DFT results

compound & space group & method & result \\
\hline
AlTlBiAsTe$_4$ & P2/m, monoclinic & PBEsol & mean distance from Tl to its 6 nearest neighbours 3.106 Å; mean distance from Al to its 6 nearest neighbours 3.099 Å \\
AgZn$_2$AlSe$_4$ & I$\bar{4}$2m, tetragonal & r2SCAN & long-wavelength refractive index (mean over directions) 2.519 \\